DFT results

Calculations on the reaction O-H* + RuCpEt(CO)2 → O-RuEt(CO)2* + CpH (RuCpEt(CO)2 = dicarbonyl(cyclopentadienyl)(ethyl)ruthenium) on hydroxylated monoclinic ZrO2(-111), with 4.5 bridging OH per nm² (1.33 nm² cell, gas at 10 Pa) with transition-state theory on ωB97M-V//r2SCAN+rVV10 (remark: not checked against measurements) yield an Arrhenius activation energy for product desorption into the gas phase at 250 °C of 0.94 eV and a log10 k in s⁻¹ for the product desorption step at 250 °C of 8.5. With B2GP-PLYP-D3(BJ)//ωB97X-D3(BJ), we obtain for the gas-phase ion-pair formation e⁻ + GaH(NEtMe) → GaH⁻ + NEtMe⁺ (rearranged) + e⁻ (remark: not checked against measurements) a thermodynamic threshold (T = 0 K) of 6.82 eV. Calculations on the reaction Mo(NtBu)2(NMe2)2 → Mo(NtBu)(NMe2)2* + NtBu* (Mo(NtBu)2(NMe2)2 = bis(tert-butylimido)bis(dimethylamido)molybdenum) at a full inhibitor layer of (dimethylamino)trimethylsilane (bound by SiMe3(NMe2) → SiC5H14N* + ½ H2; 2.0 per nm²) on clean Mo(110) (1.54 nm² cell, gas at 10 Pa) with transition-state theory on r2SCAN+rVV10 (remark: not checked against measurements; from a constrained structure, not a true saddle; its electronic state is in doubt; the inhibitors move aside, over an unknown barrier; with estimated vibrations) yield a log10(A / s⁻¹) for the reaction from the adsorbed state at 250 °C of 9.5 and a log10(k/s⁻¹) from the adsorbed state at 250 °C of -33.2. With LAK, we obtain for interstitial Cl in a stack of orthorhombic Hf0.5Zr0.5O2 between TiN(111) electrodes with 5.6 more O per nm² (1.5 Å from the electrode's outer plane at interface 1, 6.3×10¹³ per cm²) (remark: one site in one model; the defect moves or rebonds away from this site) a defect-to-electrode electron transfer (Bader charge analysis) of 0.46 and a Bader charge on Cl of -0.84 e. With r²SCAN, we obtain for the (C_O + V_O) complex in beta-Ga₂O₃ (space group C2/m) (in its lowest form at each charge) (remark: not checked against measurements) a relaxation volume in charge state -2 with the Fermi level at the valence band maximum of 8.8 Å³, a relaxation volume for q = -2, EF at the CBM of -5.6 Å³, a gradient of formation energy against tensile biaxial strain, (001) plane, charge -2, p-type limit (EF at VBM) of -112 meV/% and a strain sensitivity of the charged-state formation energy at the VBM, q = -2, uniaxial tensile stress along [100], signed per unit tensile strain of -106 meV/%. Calculations on a free-standing (101) film of 6 cation layers cut from tetragonal (P42/nmc) ZrO2 (indexed on a 3.6 × 3.6 × 5.2 Å cell, 1×2 cell, bare, doped with 2 Y for Zr and 1 O vacancy per 91 Å² cell, dopants in the second cation layer) with r2SCAN+rVV10 (remark: not checked against measurements; the k-mesh can miss a band edge) yield a dopant-side surface ionization potential of 6.79 eV, an ionization energy I of the face farther from the dopants of 7.33 eV, an electron affinity χ on the dopant side of 2.39 eV, an EA (far face) of 2.93 eV and a calculated bandgap energy (counting any surface states) of 4.40 eV. Calculations on WCl₆ over Ir(111) partly covered by a (2×2) O adlayer of one-quarter monolayer in fcc threefold hollows (coverage 0.98 per nm², intact) with r2SCAN+rVV10 (remark: partly dissociated, with a bond stretched by over 18%; at best metastable, as a reacted form is lower in r2SCAN+rVV10) yield a Q_Bader(adsorbate), net of -0.46 e, a change in surface work function due to the adsorbate of 0.02 eV and an absolute Hirshfeld spin moment of the adsorbate of 1.14 μB. Calculations on 12.5 cat.% La + 6.25 cat.% Ce co-doped tetragonal ZrO₂ (P42/nmc) with compensating O vacancies on 3.12% of O sites (stress-free, one quasi-random Zr26La4Ce2O62 cell) with r2SCAN+rVV10 (remark: this method missed its lab check; the tetragonal cell is distorted, and is tetragonal only on average) yield an orientationally averaged static dielectric constant, clamped cell of 34.8, a smallest principal static relative permittivity, strain-clamped of 28.3, an intermediate principal clamped static permittivity ε^S of 30.5 and a largest eigenvalue of the static dielectric tensor at fixed strain of 45.5. With r2SCAN+rVV10, we obtain for a B atom (in BCl2; bonded to 2 Cl, and to O of the surface) of reacted BCl3 (split into BCl2 (on O) and Cl (on Si)) on dried amorphous SiO2, with strained, exposed Si and 1.4 free OH per nm² (coverage 0.69 per nm²) (remark: one small patch, and a learned potential made the glass; the surface is metastable, as it has a lower form; other products may be lower) a length of the shortest boron–chlorine bond of 1.75 Å, a largest bonded B–Cl distance of 1.77 Å, an interatomic distance of the B-O bond (adsorbate to substrate) of 1.33 Å and a height above the topmost non-hydrogen atom of the adsorbate-free surface of 0.1 Å. Calculations on non-crystalline VSi₂ (melt-quenched) with GGA-PBEsol (remark: not fully relaxed; a learned potential made the glass) yield a shortest V–V distance of 2.40 Å, a shortest V–Si distance of 2.28 Å and a shortest Si–Si distance of 2.30 Å. Calculations on a near-interfacial V_O center in the Al₂O₃ (amorphous)/β-Ga₂O₃(-201) stack (1.1 Å into the β-Ga2O3 from interface 1, total charge 0, reaction: the O vacancy + H2 → 2 H on its cations) with HSE (remark: one path at one site in one model; not checked against measurements) yield an initial-state energy on the reaction path, measured from the bare neutral site and isolated H₂ of 2.46 eV, an energy at the top of the minimum-energy path relative to the unreacted neutral site and isolated H₂ of 2.71 eV and a ΔEFS vs. neutral site + H₂(g) of 1.47 eV. Calculations on the gas-phase reaction TeH(NMe2) → TeH + NMe2 with PBE0-D3(BJ) (remark: not checked against measurements; spin-orbit coupling is treated only roughly) yield a bond dissociation enthalpy at 298 K of 159.3 kJ/mol and an entropy change of the reaction at 298 K and 1 bar of 162 J/(mol K).